revTPSS predicts that Hf5TaSiC3 (space group P3m1, No. 156) has a theoretical band gap of 0.00 eV. HSE06 gives TaNi6Ga (space group P4/mmm, No. 123) a theoretical band gap of 0.00 eV. HSE06 gives ordered Cs0.4Na0.6Br (space group C2/m, No. 12) a theoretical band gap of 5.04 eV. vdW-DF-cx predicts that TaRh2 (space group Immm, No. 71) has a theoretical band gap of 0.00 eV. PBEsol predicts that In6TaVO8 (space group Pmm2, No. 25) (-1.6% biaxial strain in the (001) plane) (remark: doubtful: the cell isn't fully relaxed) has a theoretical band gap of 0.99 eV. HSE06 gives Ga6AlBN4As4 (space group P1, No. 1) (+3% biaxial strain in the (001) plane) a theoretical band gap of 0.00 eV. B3PW91 predicts that Zr4Fe2Pt2SbAs3 (space group C2, No. 5) (-4.5% biaxial strain in the (100) plane) has a theoretical band gap of 2.00 eV. SCAN+rVV10 predicts that Mg2SiS4 (space group P-3m1, No. 164) (+1% uniaxial strain along [11-20]) has a theoretical band gap of 2.75 eV. r2SCAN+D3(BJ) predicts that C4H10N2O4 (space group Pccn, No. 56) (+1% biaxial strain in the (010) plane) has a theoretical band gap of 5.66 eV. HSE06 gives Mg2Zn6S5Se3 (space group P3m1, No. 156) a theoretical band gap of 2.70 eV. MN15 gives CsCrTe2 (space group R3m, No. 160) (at 1 GPa) a theoretical band gap of 1.73 eV. r2SCAN+rVV10 gives SnTaO3 (space group C2, No. 5) (-0.8% biaxial strain in the (100) plane) (remark: doubtful: the gap is so narrow that the bands may be crossed or inverted) a theoretical band gap of 0.10 eV.